DFT results

a mean-field microkinetic model on r²SCAN+rVV10//rev-vdW-DF2 (worse than guessing on published processes) predicts that thermal ALD of Ru on Ru(0001) from Ru(CH2CHCH2)2(cod), then O2, then CH3OH (doses: 10 Pa for 2 s then 100 Pa for 10 s then 100 Pa for 10 s, with 5 s purges, cod: 1,5-cyclooctadiene) (remark: this model missed its lab check; the model has no sink for the precursor's carbon, so any that stays limits growth; no growth of Ru, with solid RuO2 favoured; that may be false, as this functional puts deposition too far uphill) has a net Ru GPC at 100 °C of 0.00 atoms/nm².